Relaxed structures from a DFT study of the reaction Si2H6* → SiH3SiH2* + H* on Ni/Si-terminated NiSi(111) precovered with 6.9 Cl per nm²

They can include metastable forms and reference structures, such as a clean host or a free molecule. Learned potentials proposed many of the starting structures, and made any amorphous part.

A slab (Cl8Ni42Si48), relaxed in rev-vdW-DF2 with the first 51 atoms held:
98
Lattice="12.2077 0 0 -3.6401 9.4845 0 0 0 27.5" pbc="T T F"
Si 10.925 0.632 6
Si 5.643 3.794 6
Si 0.36 6.955 6
Ni 10.224 2.833 6.214
Ni 4.942 5.995 6.214
Ni -0.341 9.156 6.214
Si 5.426 0.475 6.349
Si 0.144 3.637 6.349
Si 7.069 6.798 6.349
Si 1.746 1.488 6.425
Si 8.671 4.65 6.425
Si 3.389 7.811 6.425
Ni 3.874 2.291 6.56
Ni -1.409 5.453 6.56
Ni 5.516 8.614 6.56
Si 8.455 1.331 6.774
Si 3.172 4.492 6.774
Si -2.11 7.654 6.774
Ni 6.365 2.25 7.511
Ni 1.083 5.412 7.511
Ni 8.008 8.573 7.511
Ni -0.119 1.743 7.78
Ni 6.806 4.905 7.78
Ni 1.523 8.066 7.78
Si 9.998 2.662 8.517
Si 4.716 5.824 8.517
Si -0.567 8.985 8.517
Ni 2.372 1.702 8.731
Ni 9.297 4.863 8.731
Ni 4.015 8.025 8.731
Si 6.102 0.357 8.942
Si 4.499 2.505 8.866
Si 0.82 3.518 8.942
Si -0.783 5.667 8.866
Si 7.745 6.68 8.942
Si 6.142 8.828 8.866
Ni 8.229 1.16 9.077
Ni 2.947 4.321 9.077
Ni -2.336 7.483 9.077
Si 0.603 0.2 9.291
Si 7.528 3.361 9.291
Si 2.246 6.522 9.291
Ni 10.721 1.119 10.028
Ni 5.438 4.28 10.028
Ni 0.156 7.441 10.028
Ni 4.236 0.612 10.296
Ni -1.046 3.773 10.296
Ni 5.879 6.934 10.296
Si 2.147 1.531 11.033
Si 9.072 4.692 11.033
Si 3.789 7.854 11.033
Ni 6.725 0.606 11.228
Ni 8.367 6.907 11.187
Ni 1.421 3.751 11.27
Si 8.861 1.379 11.419
Si 5.154 2.406 11.399
Si 3.566 4.553 11.417
Si -0.124 5.559 11.398
Si -1.708 7.689 11.419
Ni 0.395 0.001 11.538
Si 6.804 8.717 11.456
Ni 7.314 3.212 11.584
Ni 2.037 6.37 11.571
Si -0.329 2.213 11.777
Si 6.61 5.41 11.763
Si 1.341 8.569 11.764
Ni -0.843 9.416 12.726
Ni 3.299 2.629 12.83
Ni 9.694 3.112 12.751
Ni -1.995 5.787 12.833
Ni 4.416 6.269 12.784
Ni 4.937 8.949 12.862
Si 8.214 6.692 13.533
Si 6.572 0.338 13.569
Ni 5.731 2.492 13.58
Si 1.272 3.406 13.634
Ni 0.492 5.627 13.558
Ni 7.424 8.881 13.64
Si 0.905 0.29 13.873
Ni -0.561 1.935 13.948
Ni 6.446 5.048 13.906
Ni 1.157 8.218 13.921
Si 7.802 3.138 13.997
Si 2.534 6.353 14.014
Si 4.27 4.26 14.149
Si -0.995 7.41 14.097
Si 9.507 1.097 14.2
Si 4.163 0.986 14.273
Si -1.094 4.177 14.267
Si 5.863 7.317 14.281
Cl 7.593 4.293 15.858
Cl 2.257 7.437 15.915
Cl -1.608 7.538 16.106
Cl 3.817 4.335 16.205
Cl 3.813 1.012 16.314
Cl 9.046 1.17 16.259
Cl -1.218 4.128 16.338
Cl 5.7 7.318 16.346
